- TaW (Cmmm), (010)-oriented surface, film 9.3 angstroms in thickness: GGA-PBEsol E_vac − E_F 4.8 eV
- CaBi2 (Cmcm): GGA-PBEsol (remark: doubtful) N(E) within ~0.2 eV of E_F 0.397 states/eV per atom
- RuCoSi2 (P21): r²SCAN (remark: doubtful: it includes the strain energy of another functional's geometry) formation energy per atom -0.6 eV/atom
- PdPt3GeSi3 (Pm): PET-OMat-S (machine-learned potential) highest phonon frequency at q = 0 for the cell used in the calculation 380.4 1/cm, E_mix (ref. Pt4GeSi3 and Pd4GeSi3, both Pm) -2.405 meV atom⁻¹
- ordered Si0.5Ge0.25Sn0.25 (P3m1): r²SCAN N(E) within ~0.4 eV of E_F 0.073 states/eV per atom
- FeCoPd (I4mm): GGA-PBE magnetic moment 1.7 μB per atom
- Fe2InSb (P-6m2), P dopant on a Sb site (P_Sb) (6-fold site), 11.1% P doping: GGA-PBEsol lattice constant a 5.188 angstrom, c 8.767 angstrom, average distance from the dopant site to its 6 nearest neighbors 2.446 angstrom, atomic volume change ΔΩ/Ω_0 -1.604 %
- famatinite Cu3SbS4 (I-42m), Zn dopant on a Cu site (Zn_Cu) (site 2 of 2), 16.7% Zn doping: GGA-PBE N(E) within ~0.4 eV of E_F 0.390 states/eV per atom